{"compound": "Ag5CrBr8", "space_group": "Cmmm", "method": "r2SCAN+U+rVV10 shifted to the HSE06 gap", "n_∞": 2.16, "high-frequency dielectric constant": 4.65, "refractive index at 589 nm": 2.29, "long-wavelength refractive-index anisotropy": 0.029, "birefringence value (Δn) at λ = 589 nm": 0.028, "absorption threshold for vertical transitions at α = 1 μm⁻¹ [eV]": 1.97}